Calculated properties

Q: What does r²SCAN give for a tetragonal Ta2Si(100) slab [I4/mcm, tetragonal] (top layer Ta, then Ta)?
A: The WF is 3.9 eV.

Task: estimate the HSE result for F substituting for S in monoclinic Ba6Te3SeS2 [C2/m, monoclinic].
Answer: (0/+) defect level above the top of the valence band 2.31 eV and (0/+) defect level below the bottom of the conduction band 0.04 eV